[r2SCAN meta-GGA] Be1 Cd2 O3 (Pca21): density = 6.99 g/cm³, energy above competing phases = 49 meV/atom, cohesive energy = 4.19 eV/atom